Calculated properties

When KLiBi₂O₆ [No. 155] is calculated with PBEsol+D3 (remark: doubtful: the cell and its end members may not have kept one structure), the enthalpy of mixing ΔH_mix from the R3̄c end members LiBiO₃ and KBiO₃ is 67.69 meV atom⁻¹.